First-principles data

[DFT (PBEsol)] CsRbCd2P2 in P-3m1, neutral Cs-on-Rb antisite, 24-atom cell: calculated largest spacing between adjacent energy levels near the Fermi level = 0.336 eV, calculated HOMO-LUMO gap = 0.336 eV